According to SevenNet-l3i5 (machine-learned potential), Hf3NbFe4 [P4/mmm] has an average volume per atom of 15.1 Å³/atom.

According to SevenNet-0 (machine-learned potential), Tl3AsO4 [P-43n, #218] has an average volume per atom of 21.5 Å³/atom.